First-principles data

Formula, Symmetry, Theory, Remark, ΔH_f [eV atom⁻¹]
Ta4AuHgC2 (tantalum gold mercury carbide), "P-6m2, no. 187", HSE06 hybrid DFT, doubtful: it includes the strain energy of another functional's geometry, -0.5
Nb3Ru4Sn, R-3m, HSE06 hybrid DFT, -, -0.4